At the HSE level, the In6N3PAs2(10-10) surface (No. 157) (17.3 Å thick film) (remark: doubtful: it includes the strain energy of another functional's geometry) shows a surface energy of 0.0 J m-2.
According to GGA-PBEsol, the V2CGe(11-20) surface (No. 160) (8.8 Å thick film) has a surface energy of 2.7 J m-2.
At the SG4 level, the (010) surface of Pb3SeTe2 (Pmmn) (6.4 Å film) (remark: doubtful: it includes the strain energy of another functional's geometry) shows a surface energy of 0.1 J m-2.
At the BLYP level, the lanthanum diarsenide(0 0 1) surface (No. 14) (20.3 Å thick film) (remark: doubtful: it includes the strain energy of another functional's geometry) shows a surface energy of 0.7 J m-2.
At the rigid-ion Morse (force field) level, the (001) surface of ZnSi2O5 (Cmcm) (4.9 Å film) shows a surface energy of 1.1 J m-2.
According to PET-MAD-S 1.6+D3(BJ) (machine-learned potential), the MgCdSSe(11-20) surface (No. 156) (6.3 Å thick film) has a surface energy of 0.6 J m-2.
According to GGA-PBEsol, the intermetallic AgAuCuSn(1 0 0) surface (No. 11) (10.2 Å thick film) has a surface energy of 0.7 J m-2.
According to EAM (force field), the (001) surface of NiAl12 (Im-3) (7.5 Å film) has a surface energy of 1.2 J m-2.
According to HSE, the dihafnium silicide(10-10) surface (No. 189) (18.8 Å thick film) (remark: doubtful: it includes the strain energy of another functional's geometry) has a surface energy of 2.3 J m-2.
According to HSEsol, the intermetallic NiTi(0 1 0) surface (No. 62) (8.1 Å thick film) (remark: doubtful: it includes the strain energy of another functional's geometry) has a surface energy of 2.6 J m-2.
According to HSE, the TlHClBr(0 1 0) surface (No. 8) (7.5 Å thick film) (remark: doubtful: it includes the strain energy of another functional's geometry) has a surface energy of 0.1 J m-2.
At the r²SCAN+SOC level, the intermetallic ScZrRuIn(1 1 0) surface (No. 99) (11.4 Å thick film) (remark: doubtful: it includes the strain energy of another functional's geometry) shows a surface energy of 1.6 J m-2.